- AuAlSe2 (space group I-42d): r²SCAN enthalpy of formation -0.57 eV atom⁻¹
- Zr2Nb2CN3 (space group Imm2): SevenNet-l3i5 (machine-learned potential) enthalpy of formation -0.90 eV atom⁻¹
- MgSnF6 (space group P312): PET-MAD-S 1.6 (machine-learned potential) enthalpy of formation -3.17 eV atom⁻¹
- Ca2ZnS3 (space group P-3m1): BLYP enthalpy of formation -1.64 eV atom⁻¹
- TeSbCl (space group P3m1): MACE-MPA-0+D3(BJ) (machine-learned potential) enthalpy of formation -0.53 eV atom⁻¹
- ordered InP0.4Sb0.6 (space group Imm2): DFT-LDA enthalpy of formation -0.11 eV atom⁻¹
- Li2HPS4 (space group P1): r²SCAN+D3(BJ) (remark: doubtful: it includes the strain energy of another functional's geometry) enthalpy of formation -0.82 eV atom⁻¹
- Ba2MnB2O6 (space group C2/m), FM spin arrangement: vdW-DF-cx (remark: doubtful: it includes the strain energy of another functional's geometry) enthalpy of formation -2.74 eV atom⁻¹